{"compound": "wurtzite GaN", "space_group": "P63mc", "system": "As on Ga's site, neutral, 1e20 defects/cm³", "method": "r2SCAN + T-matrix and Boltzmann transport", "remark": "this method missed its lab check", "phonon thermal conductivity normal to the c-axis at 300 K [W/(m·K)]": 119, "κph(300 K) along c [W/(m·K)]": 107}
{"compound": "tetragonal (P42/nmc) HfO2 with Sr on 6.25% of the cation sites and compensating vacancies on 3.12% of the O sites", "system": "clamped to the polar phase's (111) plane at -2% biaxial strain, in its own lowest orientation, one quasi-random Hf30Sr2O62 cell", "method": "r2SCAN+rVV10", "remark": "not checked against measurements; the tetragonal cell is distorted, and is tetragonal only on average", "mean optical dielectric constant": 4.62}
{"compound": "gaseous SiCpF", "system": "name: (cyclopentadienyl)fluorosilicon", "method": "ωB97M-V//ωB97X-D3(BJ)", "remark": "not checked against measurements; the ion is at best metastable", "adiabatic electron affinity (rearranged anion) [eV]": -0.02, "anion VDE (rearranged anion structure) [eV]": 0.77}
{"compound": "Si–Si bond rupture in aqueous medium with F⁻ as the etching species (silicon represented by the cluster SiH2(OH)–SiH2SiH3)", "system": "explicit solvation by 3 further H2O, 1 mol dm⁻³ etchant, by an associative mechanism", "method": "PBE0-D3(BJ)/SMD//B3LYP-D4", "remark": "this method missed its lab check", "free energy of the pre-reaction complex with respect to the isolated reactants at 25 °C [kJ/mol]": 16.1, "first transition-state free energy referenced to the reactants at infinite separation (silicon–fluorine bond formation, 25 °C) [kJ/mol]": 52.3, "Gibbs free energy of the first intermediate (adduct) relative to the separated reactants at 25 °C [kJ/mol]": 35.3, "G(TS2) − G(separated reactants) for the Si–Si bond-breaking step at 25 °C [kJ/mol]": 50.6, "ΔG of the second intermediate vs. separated reactants (bond broken, new group bound to the center, 25 °C) [kJ/mol]": 39.2, "TS3 free energy referenced to the free reactants (H transfer, 25 °C) [kJ/mol]": 35.6}
{"compound": "the gas-phase reaction SiH3Cl → SiH2 + HCl", "method": "ωB97M-V//PBE0-D3(BJ)", "298 K reaction enthalpy [kJ/mol]": 309.1, "Gibbs free energy of reaction at 298 K and 1 bar [kJ/mol]": 266, "Gibbs free energy of reaction at 500 K and 1 bar [kJ/mol]": 237, "Gibbs free energy of reaction at 700 K and 1 bar [kJ/mol]": 208}
{"compound": "Ga-doped wurtzite Al0.75Sc0.25N with Ga on 8.33% of cation sites", "system": "(0001) layer under equibiaxial strain of 0%, one Al32Sc12Ga4N48 special quasi-random cell, domain-wall-free polarity inversion through the h-BN-like layered structure", "method": "GGA-PBEsol", "c-axis spontaneous polarization, half the polarization change on switching [μC cm⁻²]": 117.1}
{"compound": "Ta substituting for Al at the Σ5 (310)[001] symmetric tilt grain boundary in CsCl-type NiAl", "system": "substituting for Al 1.9 Å from the boundary plane, one solute atom per 0.78 nm²", "method": "r2SCAN meta-GGA", "remark": "not checked against measurements", "E_seg vs. substitutional solute in bulk NiAl (E_seg < 0: segregation favored) [eV]": -0.52}
{"compound": "[Au(NH3)(H2O)]⁺(aq) = [Au(NH3)(OH)](aq) + H⁺(aq)", "method": "PBE0-D3(BJ)/SMD//B3LYP-D4 with 12 explicit outer waters", "remark": "the same calculation in ωB97M-V/SMD missed its lab check; the method's mean absolute error on like measurements is 2.2 log units; a structure keeps a stray imaginary mode", "dissociation constant (pKa, 25 °C)": 2.6}
{"compound": "indium gallium zinc oxide (InGaZnO4)", "space_group": "P2/m", "system": "Si-vacancy pair (Si_Ga–V_O), cation-ordered model, O sublattice site surrounded by 2 Ga + 2 Zn at 1.99 Å on average, spin moment 1 μB at charge +2 and 0 μB at charge +1, higher-energy local minimum at charge +2", "method": "DD-r2SCAN", "remark": "one charge is never the lowest (negative U); the pair isn't bound at some charges; such values missed their lab check", "emission linewidth at 0 K for hole capture by the +1 charge state [eV]": 0.47}
{"compound": "interstitial Zn atom in amorphous hydrogenated silicon carbonitride, a-SiCN:H, containing 21 at.% H", "system": "defect charge 0, energetically preferred site of each cell, arithmetic mean over cells", "method": "PBEsol on r2SCAN geometries", "remark": "not checked against measurements; the glass is a bond-switching model; the guest binds to a flaw of the glass in some cells", "formation energy in the Zn-rich limit (bulk Zn reference) [eV]": 0.02, "solution energy relative to an isolated Zn atom [eV]": -1.56}
{"compound": "Si(111) surface with all other sites capped by H", "system": "band of the antisymmetric deformation of GeH3 bonded to Si (2 modes per cell) at the reacting site after the step GeH4(g) → GeH3* + H* (at two neighbouring top atoms (bare Si and bare Si)), slab model with a cell area of 1.2 nm²", "method": "rev-vdW-DF2", "remark": "not checked against measurements; the product may have lower forms", "out-of-plane IR intensity per cell [km/mol]": 0.0}
{"compound": "isolated slab with 6 metal-atom layers built from bulk P42/nmc HfO2 in the (110) orientation", "system": "hkl in the 3.6 × 3.6 × 5.2 Å cell setting, 1 H2O/26 Å² adsorbed on each face", "method": "PBEsol on r2SCAN+rVV10 geometries", "remark": "not checked against measurements; it may have no barrier to the lower form; sensitive to the arrangement of H; only metastable", "absolute difference in E_vac between the top and bottom surfaces [eV]": 0.03}
{"compound": "rock-salt TaC", "space_group": "Fm-3m", "method": "r2SCAN meta-GGA", "remark": "not checked against measurements", "PDOS_Ta-s(EF)/ΣPDOS(EF) [%]": 1, "percentage Ta d character of the projected density of states at the Fermi level [%]": 73, "PDOS_C-s(EF)/ΣPDOS(EF) [%]": 2, "C p-state weight in the summed PDOS at EF [%]": 24}
{"compound": "decomposition of surface-bound AlH3Cl to surface-bound AlH2Cl and hydrogen adatom on W(110)", "method": "harmonic transition-state theory on optB88-vdW//rev-vdW-DF2", "remark": "the same calculation in rev-vdW-DF2 missed its lab check on barriers", "log10 kf(200 °C) in s⁻¹": 12.6, "log10 kf(300 °C) in s⁻¹": 12.7, "log10 kf(400 °C) in s⁻¹": 12.8, "base-10 logarithm of the per-site reverse rate constant in s⁻¹ at 300 °C and unit coverages": 10.8}
{"compound": "aqueous Ge(GeH3)(OH)2–H + F⁻ reaction (Ge–H scission, cluster model of germanium)", "system": "explicit solvation by 3 further H2O, 1 mol dm⁻³ etchant, by an associative mechanism", "method": "PBE0-D3(BJ)/SMD//B3LYP-D4", "remark": "this method missed its lab check", "free energy of the pre-reaction complex with respect to the isolated reactants at 25 °C [kJ/mol]": 25.9, "first transition-state free energy referenced to the reactants at infinite separation (germanium–fluorine bond formation, 25 °C) [kJ/mol]": 50.7, "Gibbs free energy of the first intermediate (adduct) relative to the separated reactants at 25 °C [kJ/mol]": 47.0, "Gibbs free energy change ΔG on going from the separated reactants to the second TS (Ge–H scission) at 25 °C [kJ/mol]": 127.5, "ΔG of the second intermediate vs. separated reactants (bond broken, new group bound to the center, 25 °C) [kJ/mol]": 126.7, "Gibbs free energy of TS3 (2 H transfers) relative to the separated reactants at 25 °C [kJ/mol]": 137.0}
{"compound": "surface reaction cyclo[C(CC)CHCHC(CH)CHCH](ads) → cyclo[C(C)CHCHC(CC)CHCH](ads) + H(ads) on Ru(0001)", "method": "harmonic transition-state theory on r2SCAN+rVV10//rev-vdW-DF2", "remark": "the same calculation in rev-vdW-DF2 missed its lab check on barriers", "log10 kf(200 °C) in s⁻¹": 8.8, "log10 kf(300 °C) in s⁻¹": 9.6, "log10 kf(400 °C) in s⁻¹": 10.2, "base-10 logarithm of the per-site reverse rate constant in s⁻¹ at 300 °C and unit coverages": 6.8}
{"compound": "an interstitial O2 molecule in amorphous In-Ga-Zn oxide (In:Ga:Zn = 2:1:1)", "system": "at a site beside a void where it rests at charge 0 as a triplet O2 molecule, with O bonded to Zn at 2.43 Å, and O bonded to no metal", "method": "DD-PBE0", "remark": "a learned potential made the glass; not checked against measurements, and a related check on crystals missed; one site in one model", "transition level ε(0/2-) measured down from the CBM [eV]": 0.84, "transition level ε(0/-) measured down from the CBM [eV]": 0.48, "transition level ε(-/2-) measured down from the CBM [eV]": 1.20}
{"compound": "gaseous bis(ethylcyclopentadienyl)ruthenium (Ru(EtCp)2)", "system": "C atom (bonded to 3 H and C; one of 2 alike), molecule in vacuo", "method": "RPBE ΔSCF on r2SCAN+rVV10 geometries", "remark": "its lab check passed, but lacked some of these elements", "C 1s CEBE (vs. vacuum, calibrated to one measured line) [eV]": 290.20, "C 1s binding energy shift relative to C bonded to 4 H in gas-phase CH4 [eV]": -0.64}
{"compound": "Cl_O in amorphous In-Ga oxide (In:Ga = 1:2)", "system": "averaged across sites", "method": "HISS", "remark": "a learned potential made the glass; not checked against measurements", "reaction energy Er for occupying the vacant O site from ½Cl2 (charge state going from 0 to +1, electron chemical potential at the CBM, negative if downhill) [eV]": -1.42, "reaction energy Er for occupying the vacant O site from ½Cl2 (charge state going from +2 to +1, electron chemical potential at the CBM, negative if downhill) [eV]": -2.21}
{"compound": "the gas-phase dissociation SnMe2(NH2) → SnMe2 + NH2", "method": "ωB97M-V//ωB97X-D3(BJ)", "remark": "not checked against measurements", "bond dissociation energy at 0 K [eV]": 2.10}
{"compound": "a-Ta2O5 with an OH site density of 4.7 sites/nm²", "system": "reaction O-H* + MoOF4 → O-MoF4(OH)*, 1.27 nm² periodic slab model", "method": "ωB97M-V//r2SCAN+rVV10", "remark": "r2SCAN+rVV10 missed its lab check on barriers; a lower path may exist; a proton moves first, over the path's highest saddle; one patch of a glass that a learned potential made; the slab has a lower form", "transition-state energy of a proton's move on adsorption (relative to the separated reactants) [eV]": -0.84}
{"compound": "amorphous InZnO_x (In/Zn = 1/3)", "system": "O atom (bonded to 2 In and 2 Zn; 3.03 Å from the defect) at an O vacancy holding two H (charge +2; as one H on metal and a hydroxyl; the missing O was bonded to 1 In and 3 Zn; nearest metals Zn at 1.9 Å, Zn at 1.9 Å, In at 2.4 Å, Zn at 2.5 Å and Zn at 3.0 Å)", "method": "LAK on r2SCAN geometries", "remark": "such values missed their lab check; a learned potential made the glass", "¹⁷O QCC (C_Q) [MHz]": -1.60}
{"compound": "TaF5/α-cristobalite SiO2(101), single-silanol density 4.9 nm⁻²", "system": "molecular adsorption, coverage 0.61 nm⁻²", "method": "r2SCAN+rVV10", "E_def(surface) [eV]": 0.26, "deformation energy of the adsorbate [eV]": 0.45, "adsorbate-slab interaction energy, excluding deformation energies [eV]": -2.07, "nonlocal correlation contribution to the adsorption energy (dispersion) [eV]": -0.22, "adsorption-induced change in zero-point energy [eV]": 0.02, "highest harmonic vibrational frequency of the adsorbate [cm^-1]": 746}
{"compound": "LaNiZn intermetallic", "space_group": "P-62m", "system": "after r2SCAN structural relaxation", "method": "r2SCAN + Boltzmann transport with a constant mean free path", "remark": "not checked against measurements", "orbital contribution to the transverse MR ratio (3-axis avg., B·λ = 100 T·nm) [%]": 2.8, "orbital contribution to the transverse MR ratio (3-axis avg., B·λ = 1000 T·nm) [%]": 55, "orbital contribution to the longitudinal magnetoresistance at Bλ = 100 T nm, averaged over x, y and z [%]": 1.7, "orbital contribution to the longitudinal magnetoresistance at Bλ = 1000 T nm, averaged over x, y and z [%]": 26}